GaN (gallium nitride), Fe–F complex (Fe_{Ga}–Fᵢ), M_tot = 3 μ_B at q = +1, M_tot = 4 μ_B at q = 0, metastable state at q = +1 by HSE06 + one-dimensional multiphonon theory (remark: the same atoms are lower as another defect; the pair isn't bound at some charges; one charge would lose its carrier to a band; from an extrapolated curve; such values missed their lab check badly, and real capture can be far faster) → direct multiphonon capture cross-section at 300 K (hole capture at charge 0) 2.7e-15 cm², direct multiphonon capture cross-section at 150 K (hole capture at charge 0) 9.7e-16 cm², direct multiphonon capture cross-section at 450 K (hole capture at charge 0) 4.4e-15 cm², direct multiphonon capture coefficient at 300 K (hole capture at charge 0) 2.7e-08 cm³/s, activation energy of the capture cross-section near 300 K (hole capture at charge 0) 0.04 eV